Zr<sub>3</sub>YC<sub>2</sub>S<sub>2</sub> [P3m1] by HSE06 → calculated band gap 0.0 eV
TaSiGe [P3<sub>1</sub>12] by HSEsol → calculated band gap 0.0 eV [measured: TaSiGe (phase not stated): band gap = 0 eV (metallic, no gap)]
CsZnInP<sub>2</sub> (cesium zinc indium phosphide) [C2/m], (010) slab, thickness t = 8.3 Å by HISS → calculated band gap 1.5 eV
K<sub>2</sub>Pt intermetallic [Fm-3m], (110) slab, thickness t = 10.6 Å by PBEsol → calculated band gap 1.3 eV
Mn<sub>4</sub>Co<sub>3</sub>Ni intermetallic [P4/mmm], (110) slab, thickness t = 4.0 Å by HSE06 → calculated band gap 0.0 eV
SnHgS<sub>2</sub> (tin mercury sulfide) [P-3m1], (11-20) slab, thickness t = 10.9 Å by r²SCAN → calculated band gap 0.0 eV
Cu2Ag2TiTe4 [C2] by revPBE0 → calculated band gap 2.3 eV
CaPtAl<sub>2</sub> intermetallic, (11-20) surface slab, ≈9-Å-thick layer with the outermost Al substituted by Mg, indices in the ordered crystal's lattice basis by HSE06 → calculated band gap 0.0 eV
InGaTe<sub>2</sub> (indium gallium telluride) [P3m1], two-dimensional (2D) nanosheet, 2 monolayers by rev-vdW-DF2 → calculated band gap 0.8 eV
LaBiO<sub>4</sub> (lanthanum bismuth oxide), (001) surface slab, ≈10-Å-thick layer with the outermost O substituted by Se, indices in the ordered crystal's lattice basis by HISS → calculated band gap 1.3 eV
ScBr<sub>2</sub>I [C2/m], two-dimensional (2D) nanosheet, layer count 1 by optPBE-vdW → calculated band gap 2.6 eV
CuInS<sub>2</sub> (copper indium sulfide) [Pnma], (100) slab, thickness t = 19.2 Å by HSE03+SOC → calculated band gap 1.5 eV [measured: bulk CuInS2 (chalcopyrite, I-42d): band gap = 1.5 eV]
Rh<sub>5</sub>Ni<sub>4</sub> intermetallic [I4/mmm], (001) slab, thickness t = 5.5 Å by PBEsol+DMFT → calculated band gap 0.0 eV
HfTa<sub>2</sub>Al<sub>2</sub> intermetallic, (100) surface slab, ≈11-Å-thick layer with the outermost Al substituted by In, indices in the ordered crystal's lattice basis by HSE06 → calculated band gap 0.0 eV
Mn<sub>2</sub>Ni<sub>4</sub>Zn<sub>3</sub> intermetallic [C2/m], (110) slab, thickness t = 9.9 Å by r²SCAN → calculated band gap 0.0 eV
HNiOCl(010) slab [R3m], thickness t = 8.1 Å by HSE06 → calculated band gap 3.9 eV